crystal	functional	d_min(N–Ni), adsorbate N to surface Ni [Å]	intra-adsorbate N–H bond length [Å]
NH* on Ni(111)	rev-vdW-DF2	1.82	1.03